Relaxed structures from a DFT study of a Ga vacancy near the interface of pseudomorphic Al0.5Ga0.5N on GaN(0001)

They can include metastable forms and reference structures, such as a clean host or a free molecule. Learned potentials proposed many of the starting structures, and made any amorphous part.

A periodic cell (Al80Ga239N320, charge -3), relaxed in HSE06:
639
Lattice="12.7344 11.0283 0 -12.7344 11.0283 0 0 0 25.6158" pbc="T T T"
N 0.001 1.841 0.726
N -4.777 4.594 0.682
N -1.59 4.597 0.728
N 1.589 4.595 0.684
N 4.776 4.597 0.729
N -6.368 7.352 0.679
N -3.182 7.353 0.728
N -0.003 7.351 0.684
N 3.184 7.353 0.729
N 6.362 7.351 0.683
N -11.141 10.114 0.722
N -7.96 10.11 0.679
N -4.773 10.111 0.726
N -1.595 10.107 0.683
N 1.593 10.109 0.727
N 4.772 10.107 0.682
N 7.959 10.111 0.726
N 11.137 10.111 0.68
N -9.554 12.867 0.682
N -6.366 12.868 0.727
N -3.187 12.864 0.681
N 0.001 12.864 0.725
N 3.181 12.862 0.68
N 6.368 12.867 0.725
N 9.547 12.866 0.682
N -4.78 15.622 0.682
N -1.593 15.623 0.724
N 1.588 15.623 0.66
N 4.778 15.624 0.722
N -3.185 18.383 0.725
N -0.003 18.379 0.661
N 3.184 18.382 0.703
Ga -3.19 3.674 1.332
Ga 0.004 3.679 1.346
Ga 3.178 3.673 1.333
Ga -4.783 6.431 1.33
Ga -1.588 6.436 1.347
Ga 1.586 6.431 1.335
Ga 4.779 6.437 1.347
Ga -9.548 9.188 1.329
Ga -6.374 9.187 1.328
Ga -3.18 9.193 1.345
Ga -0.006 9.188 1.333
Ga 3.188 9.194 1.346
Ga 6.362 9.188 1.332
Ga 9.555 9.194 1.342
Ga -11.139 11.949 1.342
Ga -7.965 11.944 1.329
Ga -1.597 11.945 1.33
Ga 4.769 11.945 1.329
Ga 11.137 11.944 1.329
Ga -4.772 11.95 1.344
Ga 1.596 11.951 1.343
Ga 7.962 11.951 1.344
Ga -6.363 14.707 1.346
Ga -3.189 14.702 1.329
Ga 0.007 14.71 1.331
Ga 3.174 14.705 1.316
Ga 6.369 14.708 1.341
Ga -4.78 17.459 1.33
Ga -1.584 17.466 1.331
Ga 1.587 17.459 1.307
Ga 4.774 17.466 1.329
Ga -0.005 20.212 1.316
N -3.186 3.676 3.295
N 0.001 3.678 3.304
N 3.18 3.676 3.296
N -4.778 6.432 3.293
N -1.591 6.435 3.305
N 1.589 6.433 3.297
N 4.776 6.435 3.305
N -9.55 9.191 3.291
N -6.37 9.19 3.291
N -3.183 9.191 3.303
N -0.003 9.189 3.296
N 3.184 9.191 3.304
N 6.364 9.19 3.295
N 9.551 9.192 3.3
N -11.142 11.95 3.3
N -7.962 11.947 3.293
N -4.775 11.948 3.302
N -1.595 11.946 3.293
N 1.593 11.947 3.3
N 4.773 11.946 3.293
N 7.96 11.949 3.302
N 11.14 11.947 3.293
N -6.367 14.706 3.303
N -3.188 14.703 3.292
N 0.001 14.705 3.292
N 3.18 14.703 3.283
N 6.369 14.705 3.3
N -4.779 17.461 3.293
N -1.591 17.463 3.292
N 1.589 17.46 3.278
N 4.776 17.463 3.291
N -0.003 20.217 3.283
Ga -0.002 1.837 3.929
Ga -4.776 4.596 3.932
Ga -1.594 4.595 3.932
Ga 1.592 4.596 3.936
Ga 4.774 4.595 3.932
Ga -6.37 7.352 3.928
Ga -3.187 7.352 3.931
Ga -0.001 7.354 3.936
Ga 3.182 7.353 3.933
Ga 6.368 7.353 3.934
Ga -11.144 10.107 3.921
Ga -7.961 10.109 3.928
Ga -4.778 10.109 3.929
Ga -1.592 10.111 3.934
Ga 1.59 10.11 3.931
Ga 4.776 10.111 3.934
Ga 7.958 10.109 3.929
Ga 11.144 10.109 3.928
Ga -9.551 12.866 3.932
Ga -6.37 12.865 3.93
Ga -3.184 12.867 3.932
Ga -0.002 12.868 3.925
Ga 3.183 12.869 3.928
Ga 6.365 12.866 3.928
Ga 9.551 12.867 3.933
Ga -4.775 15.624 3.932
Ga -1.592 15.624 3.921
Ga 1.592 15.626 3.921
Ga 4.772 15.624 3.921
Ga -3.183 18.38 3.925
Ga 0.002 18.38 3.921
Ga 3.18 18.379 3.917
N -0.002 1.839 5.887
N -4.776 4.596 5.889
N -1.593 4.595 5.891
N 1.591 4.596 5.893
N 4.774 4.596 5.891
N -6.368 7.352 5.885
N -3.185 7.352 5.89
N -0.001 7.353 5.894
N 3.182 7.353 5.892
N 6.366 7.353 5.891
N -11.144 10.109 5.88
N -7.96 10.11 5.885
N -4.777 10.109 5.888
N -1.593 10.109 5.891
N 1.59 10.109 5.889
N 4.775 10.109 5.891
N 7.957 10.11 5.888
N 11.142 10.11 5.885
N -9.551 12.867 5.889
N -6.369 12.866 5.888
N -3.185 12.866 5.888
N -0.002 12.866 5.883
N 3.183 12.866 5.885
N 6.366 12.866 5.887
N 9.55 12.867 5.89
N -4.777 15.624 5.889
N -1.593 15.623 5.88
N 1.591 15.624 5.878
N 4.774 15.623 5.88
N -3.185 18.38 5.883
N -0.001 18.381 5.878
N 3.182 18.38 5.876
Ga -3.185 3.676 6.528
Ga -0.002 3.675 6.528
Ga 3.183 3.676 6.528
Ga -4.778 6.434 6.526
Ga -1.594 6.433 6.529
Ga 1.591 6.434 6.53
Ga 4.775 6.434 6.529
Ga -9.553 9.188 6.52
Ga -6.369 9.19 6.524
Ga -3.186 9.191 6.528
Ga -0.001 9.192 6.529
Ga 3.182 9.192 6.529
Ga 6.367 9.192 6.529
Ga 9.55 9.19 6.523
Ga -11.144 11.945 6.523
Ga -7.96 11.946 6.526
Ga -4.777 11.947 6.527
Ga -1.592 11.949 6.526
Ga 1.59 11.949 6.524
Ga 4.774 11.949 6.526
Ga 7.957 11.947 6.527
Ga 11.142 11.946 6.525
Ga -6.368 14.704 6.528
Ga -3.183 14.705 6.523
Ga 0 14.706 6.52
Ga 3.182 14.706 6.521
Ga 6.364 14.705 6.523
Ga -4.774 17.462 6.526
Ga -1.591 17.462 6.52
Ga 1.591 17.462 6.518
Ga 4.772 17.462 6.52
Ga 0 20.217 6.521
N -3.184 3.676 8.482
N -0.001 3.676 8.485
N 3.183 3.677 8.482
N -4.777 6.433 8.479
N -1.593 6.434 8.486
N 1.591 6.434 8.485
N 4.774 6.434 8.486
N -9.552 9.189 8.473
N -6.368 9.19 8.477
N -3.186 9.191 8.485
N -0.001 9.192 8.484
N 3.182 9.192 8.486
N 6.367 9.191 8.483
N 9.549 9.19 8.478
N -11.144 11.948 8.478
N -7.96 11.947 8.479
N -4.777 11.947 8.483
N -1.593 11.948 8.479
N 1.59 11.947 8.479
N 4.775 11.948 8.479
N 7.958 11.947 8.484
N 11.142 11.948 8.479
N -6.369 14.704 8.484
N -3.186 14.703 8.475
N -0.001 14.704 8.473
N 3.183 14.705 8.471
N 6.367 14.703 8.478
N -4.776 17.462 8.479
N -1.593 17.462 8.473
N 1.591 17.462 8.466
N 4.774 17.462 8.473
N -0.001 20.218 8.471
Ga -0.002 1.835 9.124
Ga -4.778 4.596 9.121
Ga -1.595 4.594 9.125
Ga 1.592 4.595 9.122
Ga 4.774 4.594 9.125
Ga -6.371 7.352 9.12
Ga -3.189 7.352 9.125
Ga -0.001 7.355 9.123
Ga 3.182 7.354 9.126
Ga 6.37 7.353 9.123
Ga -11.144 10.106 9.119
Ga -7.962 10.107 9.12
Ga -4.781 10.108 9.125
Ga -1.593 10.113 9.123
Ga 1.59 10.113 9.127
Ga 4.777 10.113 9.123
Ga 7.96 10.108 9.126
Ga 11.145 10.107 9.119
Ga -9.552 12.865 9.121
Ga -6.37 12.865 9.125
Ga -3.184 12.868 9.122
Ga -0.002 12.869 9.122
Ga 3.183 12.87 9.12
Ga 6.365 12.867 9.125
Ga 9.552 12.866 9.122
Ga -4.773 15.624 9.121
Ga -1.593 15.623 9.116
Ga 1.592 15.628 9.119
Ga 4.772 15.624 9.119
Ga -3.183 18.38 9.121
Ga 0.004 18.379 9.119
Ga 3.179 18.378 9.123
N -0.003 1.837 11.078
N -4.774 4.596 11.071
N -1.595 4.594 11.08
N 1.593 4.597 11.075
N 4.771 4.595 11.08
N -6.367 7.354 11.067
N -3.188 7.351 11.079
N 0.001 7.355 11.076
N 3.18 7.353 11.082
N 6.369 7.354 11.075
N -11.145 10.11 11.064
N -7.958 10.11 11.067
N -4.782 10.107 11.08
N -1.592 10.111 11.075
N 1.588 10.111 11.082
N 4.778 10.112 11.075
N 7.959 10.107 11.081
N 11.143 10.11 11.066
N -9.55 12.868 11.072
N -6.372 12.865 11.079
N -3.184 12.867 11.072
N -0.004 12.864 11.071
N 3.185 12.867 11.066
N 6.365 12.864 11.078
N 9.553 12.867 11.074
N -4.775 15.625 11.072
N -1.599 15.62 11.06
N 1.593 15.627 11.059
N 4.775 15.622 11.064
N -3.188 18.38 11.071
N 0.003 18.381 11.059
N 3.179 18.378 11.066
Ga -3.189 3.674 11.724
Ga 0 3.674 11.713
Ga 3.181 3.672 11.724
Ga -4.786 6.433 11.726
Ga -1.593 6.435 11.713
Ga 1.588 6.433 11.724
Ga 4.778 6.436 11.713
Ga -9.555 9.184 11.72
Ga -6.378 9.185 11.729
Ga -3.186 9.193 11.715
Ga -0.004 9.194 11.726
Ga 3.185 9.197 11.715
Ga 6.367 9.19 11.726
Ga 9.56 9.187 11.72
Ga -11.141 11.94 11.715
Ga -7.964 11.94 11.726
Ga -4.775 11.948 11.715
Ga 7.96 11.948 11.716
Ga 11.141 11.939 11.727
Ga -1.592 11.952 11.729
Ga 1.592 11.959 11.72
Ga 4.769 11.952 11.728
Ga -6.364 14.705 11.713
Ga -3.182 14.706 11.726
Ga 0.002 14.712 11.71
Ga 3.179 14.71 11.726
Ga 6.362 14.709 11.716
Ga -4.772 17.461 11.729
Ga -1.585 17.46 11.71
Ga 4.768 17.462 11.721
Ga 0.002 20.212 11.726
Ga 1.59 17.461 11.751
N -9.525 9.217 13.646
N 0.016 14.721 13.636
N -1.569 17.467 13.636
N 4.811 17.47 13.646
N -3.211 3.659 13.686
N 0.03 3.697 13.663
N 3.152 3.663 13.687
N -4.804 6.415 13.684
N 1.561 6.419 13.687
N -1.56 6.453 13.663
N 4.804 6.453 13.663
N -6.402 9.171 13.688
N -3.156 9.207 13.664
N -0.031 9.176 13.688
N 3.213 9.211 13.665
N 6.339 9.173 13.688
N 9.587 9.204 13.666
N -7.991 11.934 13.684
N -1.625 11.929 13.687
N 4.746 11.929 13.687
N 11.113 11.931 13.686
N -11.112 11.973 13.66
N -4.749 11.963 13.664
N 1.621 11.972 13.667
N 7.992 11.962 13.664
N -6.34 14.724 13.662
N -3.221 14.683 13.684
N 3.167 14.686 13.662
N 6.404 14.718 13.661
N -4.807 17.444 13.686
N 1.559 17.442 13.684
N -0.024 20.214 13.662
Ga 0.004 1.834 14.288
Al -4.781 4.594 14.274
Ga -1.59 4.597 14.286
Al 1.589 4.595 14.272
Ga 4.778 4.598 14.286
Al -6.387 7.343 14.285
Ga -3.187 7.353 14.288
Al -0.002 7.356 14.272
Ga 3.186 7.359 14.286
Al 6.37 7.351 14.274
Ga -11.139 10.098 14.292
Al -7.977 10.099 14.285
Ga -4.783 10.107 14.291
Al -1.597 10.113 14.274
Ga 1.594 10.125 14.291
Al 4.777 10.113 14.276
Ga 7.972 10.106 14.291
Al 11.158 10.096 14.292
Al -9.554 12.863 14.274
Ga -6.369 12.867 14.288
Al -3.186 12.867 14.275
Ga 0.004 12.894 14.307
Al 3.18 12.886 14.292
Ga 6.369 12.87 14.289
Al 9.552 12.863 14.275
Al -4.774 15.624 14.274
Ga -1.579 15.631 14.293
Al 1.587 15.627 14.329
Ga 4.767 15.632 14.293
Ga -3.157 18.372 14.307
Al 0.001 18.374 14.329
Ga 3.165 18.37 14.375
N 1.552 15.374 16.104
N -0.235 18.47 16.104
N 0.03 1.867 16.243
N -4.8 4.573 16.168
N -1.56 4.615 16.243
N 1.558 4.583 16.167
N 4.8 4.616 16.244
N -6.342 7.327 16.172
N -0.029 7.335 16.167
N 6.319 7.33 16.167
N -3.139 7.366 16.243
N 3.208 7.37 16.243
N -11.11 10.143 16.24
N -7.97 10.146 16.172
N -4.746 10.127 16.245
N -1.633 10.076 16.167
N 1.62 10.123 16.245
N 4.751 10.077 16.169
N 7.987 10.126 16.246
N 11.095 10.133 16.176
N -3.227 12.843 16.168
N 3.179 12.811 16.176
N -9.585 12.862 16.168
N -6.335 12.898 16.243
N 6.405 12.879 16.244
N 9.516 12.86 16.168
N -4.816 15.603 16.168
N -1.577 15.632 16.242
N 4.819 15.636 16.24
N 3.418 18.517 16.203
N -0.006 12.841 16.254
N -3.206 18.389 16.254
Ga -3.195 3.673 16.811
Al 0.006 3.68 16.807
Ga 3.172 3.672 16.811
Ga -4.772 6.425 16.814
Al -1.581 6.438 16.807
Ga 1.582 6.432 16.81
Al 4.776 6.439 16.807
Al -9.535 9.173 16.796
Ga -6.397 9.175 16.8
Al -3.185 9.188 16.806
Ga -0.011 9.191 16.809
Al 3.19 9.199 16.805
Ga 6.364 9.181 16.809
Al 9.574 9.186 16.801
Al -11.138 11.942 16.805
Ga -1.612 11.933 16.813
Ga 4.77 11.939 16.811
Ga 11.133 11.945 16.812
Ga -7.964 11.957 16.814
Al -4.775 11.95 16.806
Al 1.598 11.969 16.801
Al 7.969 11.95 16.806
Al -6.359 14.713 16.807
Ga -3.184 14.704 16.809
Al 0.033 14.72 16.802
Ga 3.136 14.738 16.802
Al 6.364 14.711 16.805
Ga -4.795 17.455 16.814
Al -1.561 17.483 16.802
Al 4.768 17.485 16.796
Ga 0.006 20.161 16.802
N 0.035 3.701 18.703
N -1.553 6.454 18.704
N 4.804 6.454 18.704
N -9.51 9.233 18.704
N -3.151 9.206 18.703
N 3.218 9.209 18.703
N 9.584 9.211 18.704
N -11.109 11.977 18.704
N -4.746 11.967 18.704
N 1.625 11.965 18.704
N 7.997 11.967 18.704
N -6.337 14.728 18.705
N 0.022 14.711 18.711
N 6.408 14.72 18.704
N -1.574 17.478 18.712
N 4.832 17.476 18.704
N -3.212 3.661 18.774
N 3.15 3.664 18.773
N -4.795 6.413 18.778
N 1.56 6.417 18.773
N -6.398 9.174 18.771
N -0.033 9.171 18.772
N 6.337 9.169 18.773
N -7.989 11.943 18.778
N -1.634 11.92 18.778
N 4.752 11.921 18.776
N 11.11 11.941 18.777
N -3.223 14.683 18.775
N 3.163 14.677 18.778
N -4.819 17.44 18.779
N -0.034 20.215 18.778
N 1.559 17.443 19.074
Ga 0.01 1.841 19.334
Al -4.784 4.592 19.336
Ga -1.584 4.6 19.337
Al 1.585 4.594 19.337
Ga 4.783 4.601 19.337
Al -6.378 7.346 19.331
Al 6.361 7.348 19.338
Ga -3.176 7.355 19.338
Al -0.006 7.352 19.337
Ga 3.191 7.36 19.337
Ga -11.134 10.1 19.325
Al -7.971 10.105 19.33
Ga -4.774 10.111 19.331
Al -1.602 10.106 19.337
Ga 1.599 10.122 19.333
Al 4.773 10.106 19.336
Ga 7.973 10.112 19.332
Al 11.146 10.104 19.328
Al -9.559 12.863 19.336
Ga -6.361 12.874 19.337
Al -3.191 12.865 19.335
Ga 0.004 12.879 19.33
Al 3.181 12.872 19.328
Ga 6.375 12.873 19.333
Al 9.546 12.865 19.337
Al -4.779 15.621 19.336
Ga -1.573 15.634 19.329
Al 1.588 15.649 19.314
Ga 4.772 15.636 19.324
Ga -3.169 18.38 19.331
Al 0.02 18.365 19.314
Ga 3.16 18.367 19.265
N -4.808 4.575 21.234
N 1.556 4.578 21.233
N -6.388 7.334 21.232
N -0.034 7.331 21.233
N 6.324 7.332 21.235
N -7.986 10.102 21.232
N -1.629 10.082 21.234
N 4.74 10.083 21.233
N 11.097 10.103 21.231
N -3.222 12.844 21.234
N 3.154 12.83 21.231
N -9.587 12.852 21.234
N 9.513 12.852 21.234
N -4.815 15.603 21.235
N 0.03 1.861 21.303
N -1.561 4.615 21.303
N 4.803 4.615 21.304
N -3.148 7.369 21.305
N 3.211 7.369 21.303
N -11.113 10.134 21.303
N -4.743 10.128 21.301
N 1.621 10.121 21.301
N 7.985 10.129 21.302
N -6.336 12.889 21.305
N 0.022 12.867 21.304
N 6.399 12.882 21.303
N 1.555 15.544 21.254
N -1.567 15.638 21.306
N 4.81 15.639 21.303
N -3.172 18.4 21.304
N -0.087 18.389 21.254
N 3.254 18.422 21.311
Ga 1.583 17.457 21.702
Ga -3.196 3.672 21.863
Al 0.004 3.679 21.866
Ga 3.173 3.67 21.864
Ga -4.786 6.428 21.861
Al -1.587 6.437 21.867
Ga 1.581 6.428 21.865
Al 4.778 6.437 21.867
Al -9.542 9.189 21.853
Ga -6.38 9.184 21.857
Al -3.181 9.192 21.865
Ga -0.011 9.186 21.863
Al 3.188 9.194 21.865
Ga 6.358 9.184 21.862
Al 9.556 9.194 21.86
Al -11.138 11.947 21.861
Ga -7.969 11.943 21.861
Ga -1.604 11.938 21.86
Ga 4.765 11.94 21.858
Ga 11.131 11.943 21.859
Al -4.771 11.95 21.864
Al 1.596 11.951 21.86
Al 7.962 11.951 21.863
Al -6.362 14.709 21.866
Ga -3.191 14.7 21.859
Al 0.004 14.698 21.862
Ga 3.172 14.693 21.855
Al 6.367 14.71 21.861
Ga -4.788 17.457 21.861
Al -1.595 17.469 21.862
Al 4.777 17.471 21.853
Ga -0.015 20.215 21.855
N -3.216 3.658 23.828
N 0.035 3.7 23.765
N 3.148 3.66 23.828
N -4.806 6.413 23.827
N 1.557 6.415 23.828
N -1.556 6.454 23.766
N 4.807 6.454 23.766
N -9.515 9.221 23.762
N -6.401 9.172 23.825
N -3.15 9.209 23.765
N -0.035 9.17 23.827
N 3.218 9.21 23.765
N 6.332 9.17 23.827
N 9.584 9.212 23.763
N -7.993 11.932 23.827
N -1.63 11.924 23.827
N 4.743 11.924 23.826
N 11.107 11.932 23.826
N -11.108 11.974 23.763
N -4.743 11.967 23.764
N 1.626 11.965 23.763
N 7.995 11.968 23.764
N -6.336 14.726 23.766
N -3.224 14.682 23.826
N 0.024 14.716 23.767
N 3.157 14.678 23.827
N 6.406 14.722 23.763
N -4.815 17.441 23.828
N 1.555 17.441 23.773
N -1.569 17.477 23.767
N 4.819 17.478 23.762
N -0.036 20.209 23.827
Ga 3.173 18.375 24.341
Ga 0.005 1.841 24.384
Al -4.78 4.593 24.394
Ga -1.587 4.599 24.388
Al 1.587 4.594 24.398
Ga 4.779 4.599 24.388
Al -6.374 7.349 24.391
Ga -3.18 7.355 24.387
Al -0.004 7.351 24.398
Ga 3.188 7.356 24.389
Al 6.363 7.35 24.396
Ga -11.138 10.112 24.377
Al -7.966 10.107 24.39
Ga -4.774 10.111 24.384
Al -1.598 10.107 24.396
Ga 1.596 10.114 24.386
Al 4.772 10.108 24.395
Ga 7.965 10.112 24.384
Al 11.14 10.108 24.392
Al -9.556 12.865 24.394
Ga -6.364 12.869 24.386
Al -3.189 12.864 24.394
Ga 0.003 12.869 24.383
Al 3.18 12.866 24.391
Ga 6.371 12.87 24.383
Al 9.547 12.865 24.395
Al -4.78 15.622 24.395
Ga -1.589 15.625 24.38
Al 1.588 15.634 24.356
Ga 4.779 15.627 24.376
Ga -3.179 18.383 24.383
Al 0.007 18.372 24.356
